Relaxed structures from a DFT study of these cases:
- RuO4 adsorbed on a full inhibitor layer of octylphosphonic acid (bound by OctPO3H2 → PC8H18O3* + ½ H2; 5.7 per nm²) on bare Ru(0001)
- the reaction [C8H17O3P]H* + RuO4 → [C8H17O3P]ORuO2(OH)* at a full inhibitor layer of octylphosphonic acid (bound by OctPO3H2 → PC8H18O3* + ½ H2; 5.7 per nm²) on bare Ru(0001)
- the reaction RuO4 → RuO3* + O* at a full inhibitor layer of octylphosphonic acid (bound by OctPO3H2 → PC8H18O3* + ½ H2; 5.7 per nm²) on bare Ru(0001)
- RuO4 adsorbed on a full inhibitor layer of octylphosphonic acid (bound by OctPO3H2 → PC8H18O3* + ½ H2; 5.7 per nm²), less one molecule per cell, on bare Ru(0001)
- the reaction RuO4 → RuO3* + O* at a full inhibitor layer of octylphosphonic acid (bound by OctPO3H2 → PC8H18O3* + ½ H2; 5.7 per nm²), less one molecule per cell, on bare Ru(0001)

They can include metastable forms and reference structures, such as a clean host or a free molecule. Learned potentials proposed many of the starting structures, and made any amorphous part.

A slab (C72H162O27P9Ru100), relaxed in r2SCAN+rVV10 with the first 50 atoms held:
370
Lattice="13.485 0 0 -6.7425 11.6784 0 0 0 35" pbc="T T F"
Ru 0 1.557 6
Ru 2.697 1.557 6
Ru 5.394 1.557 6
Ru 8.091 1.557 6
Ru 10.788 1.557 6
Ru -1.349 3.893 6
Ru 1.348 3.893 6
Ru 4.045 3.893 6
Ru 6.742 3.893 6
Ru 9.439 3.893 6
Ru -2.697 6.229 6
Ru 0 6.229 6
Ru 2.697 6.229 6
Ru 5.394 6.229 6
Ru 8.091 6.229 6
Ru -4.046 8.564 6
Ru -1.349 8.564 6
Ru 1.348 8.564 6
Ru 4.045 8.564 6
Ru 6.742 8.564 6
Ru -5.394 10.9 6
Ru -2.697 10.9 6
Ru 0 10.9 6
Ru 2.697 10.9 6
Ru 5.394 10.9 6
Ru 1.348 0.779 8.126
Ru 4.045 0.779 8.126
Ru 6.742 0.779 8.126
Ru 9.439 0.779 8.126
Ru 12.136 0.779 8.126
Ru 0 3.114 8.126
Ru 2.697 3.114 8.126
Ru 5.394 3.114 8.126
Ru 8.091 3.114 8.126
Ru 10.788 3.114 8.126
Ru -1.349 5.45 8.126
Ru 1.348 5.45 8.126
Ru 4.045 5.45 8.126
Ru 6.742 5.45 8.126
Ru 9.439 5.45 8.126
Ru -2.697 7.786 8.126
Ru 0 7.786 8.126
Ru 2.697 7.786 8.126
Ru 5.394 7.786 8.126
Ru 8.091 7.786 8.126
Ru -4.046 10.121 8.126
Ru -1.349 10.121 8.126
Ru 1.348 10.121 8.126
Ru 4.045 10.121 8.126
Ru 6.742 10.121 8.126
Ru 2.701 1.55 10.238
Ru 8.097 1.551 10.245
Ru -1.354 3.9 10.248
Ru 1.35 3.894 10.23
Ru -5.397 10.897 10.249
Ru -0.002 1.552 10.254
Ru 5.4 1.559 10.262
Ru 10.79 1.561 10.26
Ru 4.054 3.898 10.251
Ru 6.743 3.898 10.259
Ru 9.442 3.902 10.256
Ru -2.696 6.238 10.276
Ru -0.005 6.23 10.251
Ru 2.703 6.227 10.264
Ru 5.396 6.233 10.274
Ru 8.095 6.234 10.276
Ru -4.045 8.558 10.274
Ru -1.361 8.556 10.269
Ru 1.348 8.559 10.257
Ru 4.052 8.56 10.276
Ru 6.742 8.553 10.268
Ru -2.696 10.897 10.256
Ru -0.001 10.893 10.254
Ru 2.703 10.894 10.256
Ru 5.393 10.895 10.255
Ru 2.686 3.106 12.237
Ru 1.362 0.782 12.275
Ru 4.059 0.782 12.291
Ru 6.76 0.777 12.288
Ru 9.449 0.776 12.285
Ru 12.129 0.783 12.294
Ru 0.007 3.129 12.266
Ru 5.401 3.121 12.295
Ru 8.103 3.093 12.256
Ru 10.808 3.141 12.289
Ru 1.327 5.433 12.262
Ru 4.052 5.445 12.305
Ru 6.751 5.445 12.315
Ru -1.345 5.457 12.27
Ru 9.454 5.458 12.327
Ru -0.004 7.777 12.293
Ru 2.696 7.771 12.303
Ru 5.412 7.778 12.335
Ru 8.088 7.785 12.295
Ru -4.049 10.136 12.287
Ru -1.35 10.116 12.281
Ru 1.355 10.1 12.273
Ru 4.054 10.127 12.3
Ru 6.742 10.119 12.276
Ru -2.722 7.787 12.357
O 2.623 3.111 14.282
O 8.17 3.055 14.292
O 1.146 5.379 14.349
O -1.34 10.204 14.342
O 6.787 10.208 14.332
O 1.38 0.743 14.408
O 12.068 0.898 14.411
O 11.031 3.264 14.4
O 6.88 5.215 14.433
O 0.125 7.7 14.435
O 1.439 10.022 14.353
O 6.766 0.718 14.451
O 4.295 0.806 14.467
O 0.011 2.989 14.535
O 3.974 5.313 14.497
O 9.365 5.322 14.492
O 3.989 10.202 14.499
O -4.171 10.28 14.546
O 9.317 0.608 14.587
H 4.798 2.064 14.597
O 5.103 3.1 14.606
H 8.356 0.906 14.671
H 0.771 2.359 14.657
O 2.594 7.436 14.727
O 5.237 8.007 14.661
O -3.188 8.066 14.677
H 4.773 8.911 14.683
H -3.912 9.278 14.723
H 3.288 6.7 14.754
P 12.082 2.318 14.925
P 3.753 3.874 14.935
P 8.152 4.459 14.884
P -5.544 10.998 14.906
P -1.225 11.614 14.888
P 1.169 6.743 14.985
P 2.634 10.718 14.95
H -3.064 5.695 15.415
H -0.648 8.336 15.504
H 6.073 5.661 15.555
O 7.55 7.958 15.827
P -2.602 7.697 16.025
P 6.104 7.7 15.971
O -2.401 6.151 16.081
O 5.741 6.227 16.345
O -1.236 8.367 16.338
C 11.964 2.247 16.713
H 8.72 3.192 16.741
C 3.35 3.625 16.676
H 2.258 3.721 16.683
C 8.089 4.085 16.653
C 0.964 6.433 16.747
C 2.385 10.567 16.719
C -5.876 10.999 16.666
H 6.526 11.164 16.658
C -1.292 11.443 16.681
H 3.529 2.551 16.819
H 7.061 3.73 16.799
H -0.078 6.112 16.833
H 1.296 10.577 16.822
H 10.9 2.05 16.865
H 1.569 5.541 16.927
H -0.764 10.518 16.923
H -2.347 11.22 16.877
H 12.485 1.342 17.032
H 2.691 9.547 16.955
H -5.74 9.966 16.994
H -1.512 4.359 17.209
H -3.683 9.379 17.205
H 5.294 9.632 17.172
H 1.348 1.331 17.318
H 5.486 1.854 17.302
H 4.259 8.213 17.34
C 5.298 8.554 17.337
H -4.515 7.858 17.444
C -3.53 8.317 17.428
H 9.409 0.881 17.485
H 7.005 1.016 17.516
H 7.977 6.05 17.531
C 1.496 0.297 17.649
C 5.919 0.892 17.596
C -1.105 3.422 17.596
H -0.013 3.523 17.597
H 0.791 8.423 17.583
H 2.58 0.148 17.717
C 8.462 5.093 17.73
H 9.541 5.269 17.712
H 3.782 5.497 17.654
C 2.983 11.539 17.723
H 4.077 11.529 17.674
H 5.042 4.315 17.833
C 3.955 4.428 17.812
C 1.286 7.478 17.808
H 2.365 7.668 17.825
H 7.022 8.501 18.634
C 5.974 8.182 18.658
H -1.764 8.552 18.653
H 5.989 7.09 18.754
C -2.787 8.177 18.755
H 13.246 0.192 18.906
C 0.848 0.06 19.011
C 5.521 0.549 19.031
H 10.769 3.137 18.978
C -1.618 3.153 19.01
H -2.709 7.116 19.021
H 4.424 0.516 19.083
H 2.264 4.047 19.085
C 3.36 3.995 19.144
H 6.949 4.507 19.135
C 8.044 4.583 19.104
H 1.419 11.181 19.143
C 2.517 11.166 19.123
H 8.416 3.558 19.245
H -0.234 6.795 19.15
C 0.843 6.993 19.182
H -0.893 11.2 19.249
H 12.165 2.137 19.301
H 3.593 2.936 19.322
H 2.799 10.127 19.319
H -5.757 10.683 19.276
H 1.319 6.028 19.396
H -3.504 10.004 19.632
H 5.275 9.875 19.796
H 5.726 2.502 19.934
H -1.518 5.126 19.892
H 4.235 8.464 19.881
C 5.285 8.78 19.874
C -3.478 8.934 19.881
H 1.135 1.975 19.973
H -4.524 8.611 19.957
H 9.505 1.408 20.083
C 6.034 1.468 20.13
H 7.131 1.476 20.132
C -1.177 4.106 20.111
H -0.08 4.154 20.149
H 8.192 6.486 20.098
H 0.636 8.917 20.135
H 10.886 0.343 20.249
C 9.788 0.361 20.25
C 1.334 0.914 20.169
H 3.579 5.883 20.156
H 2.424 0.819 20.269
C 3.84 4.828 20.322
C 8.52 5.451 20.259
H 9.617 5.477 20.269
C 1.14 7.958 20.321
H 2.214 8.183 20.347
H 4.937 4.796 20.372
C 5.935 8.371 21.188
C -2.795 8.743 21.226
H 6.991 8.671 21.18
H -1.751 9.077 21.155
H 5.931 7.275 21.27
H 13.065 0.588 21.369
H 10.672 3.637 21.426
C 0.67 0.487 21.472
H 4.414 1.041 21.473
C 5.513 1.024 21.492
C -1.715 3.655 21.465
H -2.757 7.669 21.456
H -1.411 2.615 21.634
H 2.16 4.384 21.587
C 3.258 4.358 21.646
H 6.914 4.965 21.602
C 8.013 4.965 21.608
H -0.36 7.183 21.644
H -5.888 11.094 21.626
H 1.432 11.583 21.595
C 2.53 11.567 21.602
C 0.712 7.406 21.672
H 2.809 10.516 21.738
H -0.956 11.649 21.655
H 3.52 3.303 21.803
H 8.305 3.915 21.751
H 1.212 6.444 21.84
H -3.48 10.553 22.172
H 5.245 10.068 22.315
H 4.194 8.666 22.408
C 5.248 8.973 22.404
H -4.541 9.173 22.402
C -3.485 9.472 22.369
H 5.737 2.907 22.517
H -1.604 5.532 22.527
H 0.91 2.318 22.589
H 8.224 6.842 22.64
C 1.132 1.249 22.704
H 9.501 1.75 22.674
H 7.094 1.819 22.723
C 5.998 1.852 22.672
C -1.272 4.493 22.655
H -0.174 4.536 22.689
H 3.454 6.232 22.692
H 0.504 9.297 22.689
C 9.78 0.693 22.789
H 10.878 0.675 22.798
H 2.225 1.176 22.79
C 3.718 5.176 22.843
C 8.506 5.791 22.787
H 9.603 5.773 22.812
C 1 8.329 22.848
H 4.814 5.148 22.903
H 2.075 8.55 22.891
C 5.885 8.579 23.728
H 6.941 8.881 23.726
C -2.848 9.197 23.723
H -1.797 9.515 23.702
H 5.882 7.485 23.825
H 12.887 0.804 23.892
H 4.314 1.429 23.931
H 10.591 3.93 23.944
H -2.835 8.112 23.9
C 0.492 0.728 23.984
C 5.409 1.376 23.995
C -1.798 3.949 23.976
H 8.16 0.2 24.111
C 9.257 0.164 24.118
H 5.647 0.313 24.133
H -1.488 2.903 24.079
H 2.038 4.706 24.092
H 6.866 5.348 24.1
C 7.962 5.307 24.124
H -0.519 7.525 24.126
H -6.033 11.336 24.079
C 3.133 4.687 24.16
C 0.553 7.739 24.178
H 2.776 10.782 24.203
H 3.401 3.635 24.304
H 8.215 4.247 24.255
H 1.043 6.77 24.323
H -3.58 10.964 24.699
H 5.177 10.285 24.821
H 4.134 8.882 24.923
C 5.184 9.194 24.931
H -4.61 9.56 24.89
C -3.562 9.882 24.879
H 5.657 3.235 25.08
H -1.665 5.781 25.136
C 0.957 1.463 25.232
C 5.893 2.174 25.197
H 0.734 2.531 25.163
C -1.335 4.74 25.191
H 3.295 6.558 25.242
H 8.243 7.175 25.184
H 0.371 9.623 25.236
C 9.791 0.923 25.324
H 9.517 1.98 25.277
H 6.977 2.09 25.309
H -0.243 4.755 25.258
C 8.484 6.116 25.303
H 10.883 0.873 25.367
H 2.039 1.363 25.364
C 3.592 5.51 25.354
H 4.682 5.49 25.448
H 9.57 6.03 25.381
C 0.838 8.643 25.368
H 1.911 8.81 25.489
H 0.474 1.078 26.132
H 5.432 1.829 26.125
H -1.721 4.313 26.119
C -2.923 9.59 26.228
H 9.402 0.517 26.26
H 3.17 5.141 26.291
H 8.055 5.781 26.25
H 0.461 8.215 26.3
C 5.825 8.816 26.258
H 6.865 9.149 26.302
H -1.893 9.955 26.258
H 5.822 7.732 26.399
H -2.896 8.514 26.422
H -3.47 10.063 27.046
H 5.297 9.265 27.102

A slab (C72H162O31P9Ru101), relaxed in r2SCAN+rVV10 with the first 50 atoms held:
375
Lattice="13.485 0 0 -6.7425 11.6784 0 0 0 37.5" pbc="T T F"
Ru 0 1.557 6
Ru 2.697 1.557 6
Ru 5.394 1.557 6
Ru 8.091 1.557 6
Ru 10.788 1.557 6
Ru -1.349 3.893 6
Ru 1.348 3.893 6
Ru 4.045 3.893 6
Ru 6.742 3.893 6
Ru 9.439 3.893 6
Ru -2.697 6.229 6
Ru 0 6.229 6
Ru 2.697 6.229 6
Ru 5.394 6.229 6
Ru 8.091 6.229 6
Ru -4.046 8.564 6
Ru -1.349 8.564 6
Ru 1.348 8.564 6
Ru 4.045 8.564 6
Ru 6.742 8.564 6
Ru -5.394 10.9 6
Ru -2.697 10.9 6
Ru 0 10.9 6
Ru 2.697 10.9 6
Ru 5.394 10.9 6
Ru 1.348 0.779 8.126
Ru 4.045 0.779 8.126
Ru 6.742 0.779 8.126
Ru 9.439 0.779 8.126
Ru 12.136 0.779 8.126
Ru 0 3.114 8.126
Ru 2.697 3.114 8.126
Ru 5.394 3.114 8.126
Ru 8.091 3.114 8.126
Ru 10.788 3.114 8.126
Ru -1.349 5.45 8.126
Ru 1.348 5.45 8.126
Ru 4.045 5.45 8.126
Ru 6.742 5.45 8.126
Ru 9.439 5.45 8.126
Ru -2.697 7.786 8.126
Ru 0 7.786 8.126
Ru 2.697 7.786 8.126
Ru 5.394 7.786 8.126
Ru 8.091 7.786 8.126
Ru -4.046 10.121 8.126
Ru -1.349 10.121 8.126
Ru 1.348 10.121 8.126
Ru 4.045 10.121 8.126
Ru 6.742 10.121 8.126
Ru 2.699 1.553 10.231
Ru 8.098 1.557 10.245
Ru -1.353 3.899 10.248
Ru 1.352 3.893 10.231
Ru -5.399 10.896 10.245
Ru -0.006 1.553 10.251
Ru 5.397 1.558 10.252
Ru 10.789 1.563 10.26
Ru 4.055 3.901 10.252
Ru 6.746 3.898 10.265
Ru 9.44 3.904 10.26
Ru -2.697 6.238 10.277
Ru -0.004 6.229 10.251
Ru 2.706 6.226 10.265
Ru 5.399 6.232 10.283
Ru 8.094 6.234 10.28
Ru -4.046 8.555 10.273
Ru -1.361 8.556 10.266
Ru 1.349 8.558 10.256
Ru 4.053 8.559 10.277
Ru 6.742 8.552 10.268
Ru -2.697 10.896 10.251
Ru -0.001 10.893 10.25
Ru 2.702 10.895 10.255
Ru 5.391 10.896 10.254
Ru 2.7 3.103 12.241
Ru 1.36 0.782 12.265
Ru 4.055 0.784 12.281
Ru 6.754 0.784 12.276
Ru 9.444 0.776 12.285
Ru 12.123 0.786 12.295
Ru 0.014 3.125 12.268
Ru 5.395 3.101 12.287
Ru 8.114 3.096 12.273
Ru 10.813 3.146 12.288
Ru 1.33 5.428 12.259
Ru 4.051 5.447 12.313
Ru 6.756 5.443 12.331
Ru -1.341 5.455 12.27
Ru 9.453 5.467 12.328
Ru -0.003 7.777 12.289
Ru 2.695 7.769 12.304
Ru 5.414 7.78 12.34
Ru 8.084 7.786 12.299
Ru -4.054 10.133 12.281
Ru -1.347 10.121 12.281
Ru 1.35 10.1 12.27
Ru 4.048 10.13 12.3
Ru 6.736 10.123 12.272
Ru -2.719 7.793 12.359
O 4.194 0.777 14.342
O 8.258 3.049 14.335
O 2.717 3.077 14.285
O 1.148 5.366 14.337
O 1.415 10.016 14.344
O -1.324 10.246 14.315
O 6.756 10.233 14.323
O 1.372 0.743 14.384
O 6.72 0.767 14.39
O 12.042 0.919 14.409
O 11.074 3.313 14.394
O 0.112 7.678 14.417
O 0.048 2.957 14.531
O 6.898 5.108 14.535
O 3.955 5.335 14.523
O 9.385 5.376 14.505
O 3.961 10.209 14.498
O -4.2 10.267 14.514
O 9.277 0.605 14.564
H 8.312 0.9 14.648
H 0.766 2.268 14.638
O 5.224 3.233 14.617
H 5.934 3.97 14.637
O 5.228 8.024 14.636
H 3.281 6.704 14.743
O 2.583 7.441 14.69
O -3.141 8.097 14.665
H 4.733 8.913 14.662
H -3.914 9.275 14.71
P 5.434 0.017 14.817
P 12.096 2.338 14.927
P 8.261 4.44 14.947
P 2.602 10.721 14.949
P -5.557 11 14.894
P 3.794 3.878 14.96
P 1.167 6.733 14.971
H -2.981 5.767 15.452
H -0.607 8.416 15.5
H 6.165 5.729 15.674
O 7.566 8.006 15.751
P 6.12 7.781 15.948
P -2.55 7.775 16.025
O -2.338 6.227 16.105
O -1.186 8.448 16.333
O 5.778 6.32 16.395
H 6.531 11.184 16.65
C -1.375 11.573 16.609
C 11.974 2.273 16.712
C 3.401 3.621 16.702
H 2.307 3.702 16.705
C 8.25 4.118 16.727
C 0.987 6.432 16.732
C 2.341 10.603 16.715
C -5.868 11.037 16.652
H 8.939 3.274 16.849
H -0.056 6.116 16.831
H 1.249 10.605 16.804
H -2.44 11.427 16.822
H 10.912 2.065 16.863
H 3.601 2.554 16.854
H 7.25 3.702 16.91
H 1.589 5.538 16.913
H -0.9 10.628 16.878
H 12.5 1.373 17.037
H 2.654 9.595 16.987
H -5.71 10.023 17.022
H 5.577 1.997 17.115
H -3.655 9.48 17.113
H 5.262 9.741 17.062
H 1.35 1.401 17.187
H -1.486 4.394 17.165
H 4.267 8.303 17.269
C 5.297 8.672 17.273
H 9.355 0.945 17.411
H 7.009 1.046 17.411
H -4.476 7.965 17.424
C -3.494 8.432 17.395
C 5.915 1.022 17.474
H 8.075 6.143 17.455
H 0.861 8.445 17.509
C 1.491 0.389 17.582
C -1.109 3.46 17.586
H -0.015 3.544 17.624
H 3.834 5.527 17.609
H 2.572 0.245 17.676
C 8.56 5.211 17.75
C 2.919 11.611 17.696
H 4.013 11.593 17.674
C 3.995 4.465 17.82
H 9.637 5.401 17.761
C 1.317 7.492 17.774
H 2.402 7.646 17.817
H 5.083 4.345 17.856
C 5.95 8.37 18.623
H 6.992 8.712 18.612
H -1.751 8.756 18.639
C -2.775 8.387 18.745
H 13.224 0.355 18.818
H 5.987 7.284 18.768
C 0.825 0.238 18.945
H 4.372 0.847 18.949
C 5.469 0.792 18.913
H 10.711 3.228 18.909
C -1.678 3.237 18.986
H 2.299 4.188 19.116
H 6.997 4.741 19.145
C 8.092 4.816 19.147
H -0.267 6.872 19.062
C 0.807 7.069 19.144
H -2.703 7.35 19.093
H 1.32 11.331 19.095
C 2.417 11.291 19.096
C 3.393 4.118 19.178
H -1.03 11.436 19.197
H 12.083 2.23 19.321
H 2.671 10.251 19.326
H -5.78 10.883 19.286
H 3.61 3.074 19.429
H 8.458 3.809 19.392
H 1.267 6.116 19.433
H -3.524 10.274 19.435
H 5.157 10.095 19.641
H 1.121 2.218 19.75
H 5.813 2.772 19.702
H -1.576 5.242 19.784
H 4.186 8.642 19.816
C 5.22 9.01 19.794
C -3.502 9.232 19.782
H -4.549 8.91 19.85
C 1.289 1.175 20.043
H 9.434 1.549 20.02
C 6.043 1.731 19.958
H 7.137 1.658 19.961
H 3.65 6.076 20.016
H 8.202 6.8 19.978
H 0.58 9.052 19.952
C -1.276 4.227 20.07
C 9.691 0.499 20.209
H 10.789 0.456 20.222
H 2.37 1.066 20.197
H -0.182 4.249 20.171
C 8.527 5.785 20.24
C 1.036 8.095 20.243
C 3.896 5.037 20.284
H 4.992 4.994 20.324
H 9.623 5.816 20.283
H 2.11 8.294 20.355
C 5.888 8.724 21.13
H 6.93 9.067 21.088
H -1.828 9.499 21.107
H -0.526 0.976 21.164
C -2.877 9.181 21.167
C 0.554 0.869 21.338
C 5.507 1.404 21.345
H 10.485 3.866 21.302
H 5.933 7.639 21.289
H 4.417 1.544 21.358
C -1.907 3.856 21.408
H -0.6 7.416 21.444
H 5.668 0.334 21.543
H -2.863 8.141 21.52
H 8.058 0.128 21.561
C 9.154 0.062 21.564
H 11.838 2.818 21.646
H 2.236 4.675 21.61
H 6.884 5.413 21.576
C 7.982 5.417 21.614
C 0.463 7.647 21.576
H -6.036 11.491 21.589
C 3.332 4.739 21.671
H 2.642 10.678 21.703
H 8.269 4.385 21.856
H 0.935 6.702 21.876
H -3.59 11.092 21.853
H 3.678 3.761 22.022
H 5.121 10.467 22.127
H -4.673 9.754 22.192
C -3.615 10.045 22.181
H 0.789 2.781 22.308
H 5.92 3.279 22.331
H 3.338 6.786 22.287
C 5.194 9.387 22.311
H 7.231 2.121 22.397
H -1.784 5.783 22.371
H 4.161 9.021 22.382
H 0.15 9.612 22.41
C 0.946 1.718 22.534
C 6.139 2.212 22.464
H 8.158 7.376 22.502
H 9.465 1.909 22.643
C -1.512 4.741 22.582
C 9.71 0.843 22.743
H 10.805 0.787 22.723
H 2.019 1.605 22.741
H -0.419 4.737 22.696
C 3.712 5.827 22.666
H 4.803 5.925 22.725
C 8.438 6.34 22.736
C 0.617 8.661 22.699
H 9.534 6.331 22.794
H 1.681 8.894 22.842
H 12.558 1.459 23.522
H 6.945 9.491 23.55
C 5.904 9.151 23.636
C -3.058 9.94 23.592
H -1.996 10.212 23.583
C 0.134 1.326 23.759
C 5.684 1.771 23.846
H 10.238 4.336 23.779
H -1.061 8.008 23.848
H 5.96 8.073 23.832
H 0.269 0.253 23.934
H 5.82 0.685 23.939
C -2.157 4.301 23.89
H -3.104 8.892 23.917
H 4.609 1.952 23.957
H 6.766 5.973 24.038
C 0.009 8.174 24.006
C 9.204 0.32 24.08
H 8.112 0.387 24.1
H 11.573 3.251 24.074
H 2.185 5.194 24.057
C 3.187 5.652 24.092
C 7.862 5.953 24.093
H 2.693 10.931 24.148
H 3.012 0.179 24.303
H 8.122 4.91 24.308
H 0.424 7.191 24.256
H 2.602 7.733 24.264
H -4.857 10.545 24.585
C -3.793 10.806 24.605
H 5.196 10.928 24.588
H 7.514 2.349 24.839
H 0.48 3.172 24.841
O 4.09 4.799 24.799
C 3.147 6.979 24.83
C 5.241 9.859 24.809
C 6.438 2.49 24.95
H 6.242 3.561 24.897
H -1.984 6.19 24.944
H 4.201 9.527 24.888
H -0.172 10.124 24.94
C 0.488 2.092 25.019
H 4.173 7.325 24.967
H 8.112 7.895 25.031
C -1.733 5.137 25.089
H 9.585 2.121 25.235
C 8.346 6.846 25.226
C 0.217 9.129 25.171
H 10.878 0.934 25.32
C 9.792 1.049 25.28
H -0.654 5.082 25.251
H 9.428 6.767 25.347
H 1.482 1.824 25.372
H 1.278 9.242 25.406
H -0.218 1.89 25.829
H 2.681 6.875 25.81
H 6.148 2.144 25.941
H -2.221 4.799 26.005
C -3.259 10.655 26.021
H -0.287 8.777 26.073
C 5.946 9.636 26.138
H 6.982 9.983 26.103
H -2.217 10.978 26.081
H 9.382 0.672 26.218
H 7.89 6.574 26.18
O 3.508 2.3 26.253
H 5.518 5.129 26.325
H -3.307 9.613 26.348
Ru 3.495 3.981 26.428
H 5.965 8.576 26.403
H -3.825 11.264 26.727
H 5.445 10.17 26.946
O 5.128 4.646 27.074
O 2.234 4.852 27.143
